At the HSE06 level, Al₂WZn in I4̄m2 (-1% biaxial strain in the (001) plane) shows a lowest optical phonon at the zone centre (negative if imaginary) of 141.4 cm⁻¹.

According to CHGNet 0.3.0 (machine-learned potential), SV in Pnma (+1% biaxial strain in the (001) plane, other dimensions held) has a lowest optical phonon at the zone centre (negative if imaginary) of 104.8 cm⁻¹.

At the r2SCAN level, HfNbO₆Pb₂ in R3m shows a lowest optical phonon at the zone centre (negative if imaginary) of -56.90 cm⁻¹.

According to r2SCAN, Al₃InN₅Sc in R3m has a lowest optical phonon at the zone centre (negative if imaginary) of 71.27 cm⁻¹, a mean electronic relative permittivity of 5.247 and a long-wavelength refractive index (mean over directions) of 2.291.